According to r2SCAN, a neutral O vacancy in IrO2 [Pa-3] (O-rich) has an E_form of 4.06 eV.